DFT results

Task: estimate the RPBE result for interstitial O at the asymmetric 53° grain boundary (12 -10 -2 3)/(-4 -6 10 13) in hcp Ru (site ranked 65 of 161 from the most stable by a learned potential, 0.77 solute atoms per nm²) (remark: not checked against measurements).
Answer: segregation energy from its most stable site in bulk Ru (negative if bound) -1.07 eV